Calculated properties

crystal, case, functional, remark, result
tin-oxo resist model compound Sn(CH3)2(OH)-OSn(OH)2CH3 undergoing Sn–O cleavage by HF in aqueous medium, "explicit solvation by 3 further H2O, 1 mol dm⁻³ etchant, mechanism in which the metal first coordinates the new ligand", LC-ωPBE-D3(BJ)/SMD//B3LYP-D4, "this method missed its lab check; the metal has fewer neighbors than in many solids, so may react far more easily than its film; the metal may hold too few waters; ωB97M-V's barriers on metals are below measured ones; forms with a further bridge, which can be much lower, were left out", "Gibbs energy barrier at 25 °C (largest rise from the reactants or any minimum reached first) 27.4 kJ/mol; log10 of the Eyring rate per bond in s⁻¹ (25 °C, 1 mol/L of etchant) 8.0"
acetolysis of the Si-N bond of the silicon nitride cluster model Si(NHSiH3)2F-NHSiH3 by acetic acid in aqueous solution, "explicit solvation by 3 further H2O, 1 mol dm⁻³ etchant, associative mechanism as an alternative to the lowest route found", ωB97M-V/SMD//B3LYP-D4, this method missed its lab check; ωB97M-V's Si-N barriers are far below those from measured etch rates, Gibbs energy barrier at 25 °C (largest rise from the reactants or any minimum reached first) 57.4 kJ/mol
"Si(OH)3–CH3 + HF (aqueous Si–C cleavage, low-k organosilicate cluster model)", "6 further explicit waters, etchant at 1 mol/L, a second alternative to the lowest path found, dissociative path", ωB97M-V/SMD//B3LYP-D4, "this method missed its lab check; rough, as a constrained structure stands in for a saddle", Gibbs energy barrier at 25 °C (largest rise from the reactants or any minimum reached first) 178.7 kJ/mol
"breaking of the Ge-O bond in a cluster model of GeO, Ge(OH)-OGeOH, on reaction with HF in the aqueous phase", "explicit solvation by 3 further H2O, 1 mol dm⁻³ etchant, associative mechanism as an alternative to the lowest route found", ωB97M-V/SMD//B3LYP-D4, "this method missed its lab check; rough, as a constrained structure stands in for a saddle", Gibbs energy barrier at 25 °C (largest rise from the reactants or any minimum reached first) 32.4 kJ/mol
Si-O bond breaking by H2O in the water-solvated Si(OH)2F-OSiH3 cluster model of SiO2, "no added explicit waters, c(etchant) = 1 mol dm⁻³, via an associative pathway", PBE0-D3(BJ)/SMD//B3LYP-D4, this method missed its lab check, "Gibbs energy barrier at 25 °C (largest rise from the reactants or any minimum reached first) 121.8 kJ/mol; log10 of the Eyring rate per bond in s⁻¹ (25 °C, in pure water) -8.5"
the aqueous cleavage of the Mo-O bond of MoO2(OH)-OMoO2OH (a cluster model of MoO3) by acid hydrolysis with H3O⁺, "4 further explicit waters, etchant at 1 mol/L, hydrolysis", ωB97M-V/C-PCM//B3LYP-D4, "this method missed its lab check; the metal has fewer neighbors than in many solids, so may react far more easily than its film; the metal may hold too few waters; ωB97M-V's barriers on metals are below measured ones; forms with a further bridge, which can be much lower, were left out", "Gibbs energy barrier at 25 °C (largest rise from the reactants or any minimum reached first) 31.3 kJ/mol; log10 of the Eyring rate per bond in s⁻¹ (25 °C, 1 mol/L of etchant) 7.3"
"reaction Si(OH)3-OSn(OH)3 + H2O (aqueous Si–O cleavage, Sn silicate cluster model)", "model with 3 extra explicit waters, reacting associatively in pure water", ωB97M-V/C-PCM//B3LYP-D4, "this method missed its lab check; the metal has fewer neighbors than in many solids, so may react far more easily than its film; the metal may hold too few waters; forms with a further bridge, which can be much lower, were left out", "Gibbs energy barrier at 25 °C (largest rise from the reactants or any minimum reached first) 64.2 kJ/mol; log10 of the Eyring rate per bond in s⁻¹ (25 °C, in pure water) 1.5"
oxidation of the Si-Ge bond in the SiGe cluster model Si(GeH3)(OH)F-GeH3 by aqueous peracetic acid, "stepwise oxidation mechanism, 3 additional explicit waters, etchant concentration 1 mol/L", ωB97M-V/C-PCM//B3LYP-D4, this method missed its lab check; ωB97M-V's barriers for Ge and SiGe are far above those from measured etch rates, "Gibbs energy barrier at 25 °C (largest rise from the reactants or any minimum reached first) 70.0 kJ/mol; log10 of the Eyring rate per bond in s⁻¹ (25 °C, 1 mol/L of etchant) 0.5"
"OH⁻-driven scission of the Si–P bond of Si(OH)3–PH2, a cluster model of P-doped silicon, in aqueous solution", "with 3 extra explicit water molecules and 1 M etchant, via an associative route", r²SCAN-D4/SMD//B3LYP-D4, this method missed its lab check, "Gibbs energy barrier at 25 °C (largest rise from the reactants or any minimum reached first) 55.4 kJ/mol; log10 of the Eyring rate per bond in s⁻¹ (25 °C, 1 mol/L of etchant) 3.1"
In–As bond cleavage in In(OH)2(H2O)-AsH2 (a cluster model of InAs) by OH⁻ in aqueous solution, "no additional explicit waters, 1 M etchant, hydrolysis path", PBE0-D3(BJ)/SMD//B3LYP-D4, "this method missed its lab check; the metal has fewer neighbors than in many solids, so may react far more easily than its film; the metal may hold too few waters; with so few waters the barrier may be far off; ωB97M-V's barriers on metals are below measured ones", "Gibbs energy barrier at 25 °C (largest rise from the reactants or any minimum reached first) 105.3 kJ/mol; log10 of the Eyring rate per bond in s⁻¹ (25 °C, 1 mol/L of etchant) -5.7"
reaction of aqueous HF with Si(SiH3)3-H (a cluster model of silicon) that breaks the Si-H bond, "1 additional explicit water molecule(s), etchant 1 mol/L, direct mechanism without adduct", ωB97M-V/C-PCM//B3LYP-D4, this method missed its lab check, "Gibbs energy barrier at 25 °C (largest rise from the reactants or any minimum reached first) 170.5 kJ/mol; log10 of the Eyring rate per bond in s⁻¹ (25 °C, 1 mol/L of etchant) -17.1"
the aqueous cleavage of the Si-O bond of Si(CH2CH2CF3)(CH3)2-OSiH3 (a cluster model of a silylated oxide or low-k film) by HF2⁻, "3 further explicit waters, etchant at 1 mol/L, an alternative to the lowest path found, direct path with no adduct", r²SCAN-D4/SMD//B3LYP-D4, this method missed its lab check, Gibbs energy barrier at 25 °C (largest rise from the reactants or any minimum reached first) 94.2 kJ/mol
Si-O bond breaking by H2O in the water-solvated Si(OH)2F-OSi(OH)3 cluster model of SiO2, "1 further explicit water, in pure water, an alternative to the lowest path found, associative path", LC-ωPBE-D3(BJ)/SMD//B3LYP-D4, this method missed its lab check, Gibbs energy barrier at 25 °C (largest rise from the reactants or any minimum reached first) 80.9 kJ/mol
acidic Nb–N hydrolysis of NbO(OH)2-NHNbO(OH)2 (oxidized Nb nitride surface cluster) with H3O⁺(aq), "hydrolysis reaction, 3 additional explicit waters, etchant concentration 1 mol/L", ωB97M-V/SMD//B3LYP-D4, "this method missed its lab check; the metal has fewer neighbors than in many solids, so may react far more easily than its film; the metal may hold too few waters; ωB97M-V's barriers on metals are below measured ones; forms with a further bridge, which can be much lower, were left out", "Gibbs energy barrier at 25 °C (largest rise from the reactants or any minimum reached first) 24.3 kJ/mol; log10 of the Eyring rate per bond in s⁻¹ (25 °C, 1 mol/L of etchant) 8.5"
"Si–Si scission by NH2O⁻(aq) at SiF-Si in a Si(111) cluster model (corner site, H-terminated Si10 cage)", "with 3 extra explicit water molecules and 1 M etchant, via an associative route", PBE0-D3(BJ)/SMD//B3LYP-D4, this method missed its lab check, "Gibbs energy barrier at 25 °C (largest rise from the reactants or any minimum reached first) 57.5 kJ/mol; log10 of the Eyring rate per bond in s⁻¹ (25 °C, 1 mol/L of etchant) 2.7"
"SiF3-SiH2SiH3 + CH3CO3H reaction (aqueous Si-Si oxidation, cluster model of Si)", "stepwise oxidation mechanism, 3 additional explicit waters, etchant concentration 1 mol/L", LC-ωPBE-D3(BJ)/SMD//B3LYP-D4, this method missed its lab check, "Gibbs energy barrier at 25 °C (largest rise from the reactants or any minimum reached first) 63.0 kJ/mol; log10 of the Eyring rate per bond in s⁻¹ (25 °C, 1 mol/L of etchant) 1.8"
Si–F bond cleavage in Si(OH)3-F by OH⁻ in aqueous solution, "1 further explicit water, etchant at 1 mol/L, associative path", LC-ωPBE-D3(BJ)/SMD//B3LYP-D4, this method missed its lab check; with so few waters the barrier may be far off, "Gibbs energy barrier at 25 °C (largest rise from the reactants or any minimum reached first) 47.5 kJ/mol; log10 of the Eyring rate per bond in s⁻¹ (25 °C, 1 mol/L of etchant) 4.5"
Si–O bond cleavage in Si(OH)2F-OSi(OH)3 (a cluster model of SiO2) by HF2⁻ in aqueous solution, "no added explicit waters, c(etchant) = 1 mol dm⁻³, via an associative pathway", ωB97M-V/C-PCM//B3LYP-D4, this method missed its lab check; with so few waters the barrier may be far off, "Gibbs energy barrier at 25 °C (largest rise from the reactants or any minimum reached first) 37.4 kJ/mol; log10 of the Eyring rate per bond in s⁻¹ (25 °C, 1 mol/L of etchant) 6.2"
aqueous cleavage of the Si-O bond of Si(OH)2-O in the ring Si(OH)2O(SiH2O)2 (a cluster model of strained SiO2) by HO2⁻ (keeping its O-O bond), "with 3 extra explicit water molecules and 1 M etchant, via an associative route", PBE0-D3(BJ)/SMD//B3LYP-D4, this method missed its lab check, "Gibbs energy barrier at 25 °C (largest rise from the reactants or any minimum reached first) 59.3 kJ/mol; log10 of the Eyring rate per bond in s⁻¹ (25 °C, 1 mol/L of etchant) 2.4"
the aqueous cleavage of the Si-Ge bond of Si(OH)3-Ge(GeH3)3 (a cluster model of SiGe) by OH⁻, "3 further explicit waters, etchant at 1 mol/L, associative path", ωB97M-V/SMD//B3LYP-D4, this method missed its lab check; ωB97M-V's barriers for Ge and SiGe are far above those from measured etch rates, "Gibbs energy barrier at 25 °C (largest rise from the reactants or any minimum reached first) 52.4 kJ/mol; log10 of the Eyring rate per bond in s⁻¹ (25 °C, 1 mol/L of etchant) 3.6; log10 of the second-order Eyring rate constant per bond in L mol⁻¹ s⁻¹ (25 °C, dilute limit) 6.7"
aqueous cleavage of the Si-O bond of SiF3-OAl(OH)3⁻ (a cluster model of a silicate of Al) by water (helped by H3PO4), "explicit solvation by 3 further H2O, 1 mol dm⁻³ etchant, associative mechanism as an alternative to the lowest route found", ωB97M-V/SMD//B3LYP-D4, "this method missed its lab check; the metal has fewer neighbors than in many solids, so may react far more easily than its film; the metal may hold too few waters; forms with a further bridge, which can be much lower, were left out", Gibbs energy barrier at 25 °C (largest rise from the reactants or any minimum reached first) 45.9 kJ/mol
"In–As bond scission in In(OH)2(H2O)-AsH2, a molecular model of InAs, via acidic hydrolysis with H3O⁺ in water", "1 further explicit water, etchant at 1 mol/L, hydrolysis", LC-ωPBE-D3(BJ)/SMD//B3LYP-D4, "this method missed its lab check; the metal has fewer neighbors than in many solids, so may react far more easily than its film; the metal may hold too few waters; with so few waters the barrier may be far off; ωB97M-V's barriers on metals are below measured ones", "Gibbs energy barrier at 25 °C (largest rise from the reactants or any minimum reached first) 96.0 kJ/mol; log10 of the Eyring rate per bond in s⁻¹ (25 °C, 1 mol/L of etchant) -4.0"
Si-Si bond breaking by HF in the presence of H3O⁺ in water for silicon modeled as a SiH(OH)2-SiH3 cluster, "3 extra explicit H2O, [preassociated etchant] = 1 M, associative mechanism", ωB97M-V/C-PCM//B3LYP-D4, this method missed its lab check, "Gibbs energy barrier at 25 °C (largest rise from the reactants or any minimum reached first) 124.1 kJ/mol; log10 of the Eyring rate per bond in s⁻¹ (25 °C, 1 mol/L of preassociated etchant) -9.0"
the aqueous cleavage of the Si-H bond of Si(SiH3)3-H (a cluster model of silicon) by F⁻, "4 further explicit waters, etchant at 1 mol/L, an alternative to the lowest path found, direct path with no adduct", DLPNO-CCSD(T)/CBS//B3LYP-D4 plus ωB97M-V/SMD solvation, this method missed its lab check, Gibbs energy barrier at 25 °C (largest rise from the reactants or any minimum reached first) 145.8 kJ/mol